Calculated properties

With r2SCAN+D4, we obtain for a neutral Zn monovacancy (next to 3 Se and 1 Te) in Zn$_2$Cd$_4$Se$_5$Te (Cm, #8) (36-atom cell) (remark: doubtful: the moment doesn't fit the electron count, so bands are partly filled on this k-mesh) a net spin moment of the cell of 1.135 μB and a largest spin moment on one atom of 0.337 μB. Calculations on Fe at the B position (6-fold site) in MgB$_4$ (Pnma, #62) (1 in 32) with r2SCAN+rVV10 yield a net spin moment of the cell of 0.995 μB and a largest spin moment on one atom of 0.604 μB.